DFT results

DFT-r2SCAN gives UNi2Ge2 (I4/mmm) a heat of formation of -0.52 eV atom⁻¹.

r2SCAN+D4 gives C18S2F10 (P-1) a modulus of rigidity of 6 GPa and a Young modulus of 15 GPa.

derived from diffusion Monte Carlo on cohesion (with LDA's fixed nodes) and from the RPA on formation and cohesion (on r2SCAN's orbitals) predicts that SrCaAl4O8 (P21) has a RPA underbinding in the cohesive energy of 0.28 eV atom⁻¹.

r2SCAN+rVV10 predicts that Na3(BH4)2 (R-3m) has a mass density of 1.07 g/cm3, an energy relative to competing phases of 42 meV atom⁻¹, a cohesive energy per atom of 2.99 eV atom⁻¹ and a total DOS at the Fermi energy of 0.05 per eV per atom.